Computed values

Nb4ZnSnC2 (P-6m2), neutral Zn-on-Sn antisite, 32-atom cell by r2SCAN meta-GGA => average outward breathing displacement of the defect's nearest neighbours -0.012 Å, greatest distance moved by any host atom 0.024 Å
RuRh2 (I4/mmm), neutral Ru vacancy, 27-atom cell by r2SCAN meta-GGA => average outward breathing displacement of the defect's nearest neighbours -0.015 Å, greatest distance moved by any host atom 0.045 Å
Cu₃GaLa₂ (Fmmm, #69), neutral lanthanum antisite on the copper site (site 1 of 2), supercell of 36 atoms by r2SCAN meta-GGA => average outward breathing displacement of the defect's nearest neighbours 0.244 Å, greatest distance moved by any host atom 0.286 Å
AlAsB₂P₂ (P2₁, #4), neutral vacant phosphorus site (next to 4 B), supercell of 48 atoms by r2SCAN meta-GGA => average outward breathing displacement of the defect's nearest neighbours 0.347 Å, greatest distance moved by any host atom 0.415 Å
LuO₅ScZr (Cmc2₁, #36), neutral vacant lutetium site, supercell of 32 atoms by r2SCAN meta-GGA => average outward breathing displacement of the defect's nearest neighbours 0.178 Å, greatest distance moved by any host atom 0.321 Å
Ir₂Mo₅Ti (P4̄m2, #115), neutral vacant iridium site, supercell of 32 atoms by r2SCAN meta-GGA => average outward breathing displacement of the defect's nearest neighbours -0.049 Å, greatest distance moved by any host atom 0.108 Å
Ca2YAl9 (R-3m), neutral Al vacancy (site 1 of 3), 48-atom cell by r2SCAN meta-GGA => average outward breathing displacement of the defect's nearest neighbours -0.001 Å, greatest distance moved by any host atom 0.031 Å
IrPt₂Ti (P4/mmm, #123), neutral titanium antisite on the platinum site, supercell of 32 atoms by r2SCAN meta-GGA => average outward breathing displacement of the defect's nearest neighbours -0.003 Å, greatest distance moved by any host atom 0.103 Å
AsBiPd₅ (P4/mmm, #123), neutral bismuth antisite on the arsenic site, supercell of 28 atoms by r2SCAN meta-GGA => average outward breathing displacement of the defect's nearest neighbours 0.145 Å, greatest distance moved by any host atom 0.148 Å
Sn5SiGe6 (P1), neutral Sn vacancy (next to 1 Ge and 3 Sn), 24-atom cell by DFT (PBEsol) => average outward breathing displacement of the defect's nearest neighbours -0.407 Å, greatest distance moved by any host atom 0.707 Å
Ag₃PdSb₄Sr₂ (P4̄m2, #115), neutral silver antisite on the antimony site (site 3 of 3), supercell of 40 atoms by r2SCAN meta-GGA => average outward breathing displacement of the defect's nearest neighbours 0.109 Å, greatest distance moved by any host atom 0.248 Å
AlIn₆PSb₆ (P1, #1), neutral vacant indium site (site 2 of 6), supercell of 28 atoms by r2SCAN meta-GGA => average outward breathing displacement of the defect's nearest neighbours -0.330 Å, greatest distance moved by any host atom 0.468 Å
AlCr₈Zr₃ (P3m1, #156), neutral aluminum antisite on the chromium site (site 1 of 4), supercell of 36 atoms by r2SCAN meta-GGA => average outward breathing displacement of the defect's nearest neighbours 0.064 Å, greatest distance moved by any host atom 0.082 Å
BiLa₂SbTe₂ (P4̄m2, #115), neutral bismuth antisite on the lanthanum site, supercell of 24 atoms by r2SCAN meta-GGA => average outward breathing displacement of the defect's nearest neighbours -0.005 Å, greatest distance moved by any host atom 0.103 Å
InOTi₃ (Cmcm, #63), neutral vacant oxygen site, supercell of 30 atoms by r2SCAN meta-GGA => average outward breathing displacement of the defect's nearest neighbours -0.014 Å, greatest distance moved by any host atom 0.048 Å
tetragonal OPd (P4₂/mmc, #131), neutral vacant oxygen site, supercell of 32 atoms by r2SCAN meta-GGA => average outward breathing displacement of the defect's nearest neighbours -0.170 Å, greatest distance moved by any host atom 0.177 Å
Hg2Zn5S4Se3 (Cm), neutral S vacancy (site 2 of 4), 42-atom cell by r2SCAN meta-GGA => average outward breathing displacement of the defect's nearest neighbours -0.196 Å, greatest distance moved by any host atom 0.737 Å
AsIn₆P₂Sb₃ (Pmm2, #25), neutral arsenic antisite on the phosphorus site (site 2 of 2), supercell of 24 atoms by r2SCAN meta-GGA => average outward breathing displacement of the defect's nearest neighbours 0.059 Å, greatest distance moved by any host atom 0.067 Å
ordered NbAs₀.₁₂₅P₀.₈₇₅ (P1, #1), neutral vacant phosphorus site (site 4 of 4), supercell of 32 atoms by DFT (PBEsol) => average outward breathing displacement of the defect's nearest neighbours 0.005 Å, greatest distance moved by any host atom 0.052 Å
Nb₄O₁₂Sr₃ (Im3̄, #204), neutral vacant strontium site, supercell of 38 atoms by r2SCAN meta-GGA => average outward breathing displacement of the defect's nearest neighbours 0.082 Å, greatest distance moved by any host atom 0.201 Å
AlFeH₆Na (P312, #149), neutral aluminum antisite on the iron site, supercell of 72 atoms by r2SCAN meta-GGA => average outward breathing displacement of the defect's nearest neighbours 0.118 Å, greatest distance moved by any host atom 0.281 Å
CrAlF6 (R-3), neutral Al vacancy, 32-atom cell by r2SCAN meta-GGA => average outward breathing displacement of the defect's nearest neighbours 0.199 Å, greatest distance moved by any host atom 0.201 Å
C₄Ti₂VW (R3̄m, #166), neutral vacant carbon site (next to 3 Ti and 3 V), supercell of 32 atoms by r2SCAN meta-GGA => average outward breathing displacement of the defect's nearest neighbours 0.092 Å, greatest distance moved by any host atom 0.108 Å
O₄Sc₂Y (Cmcm, #63), neutral scandium antisite on the yttrium site, supercell of 42 atoms by r2SCAN meta-GGA => average outward breathing displacement of the defect's nearest neighbours -0.065 Å, greatest distance moved by any host atom 0.113 Å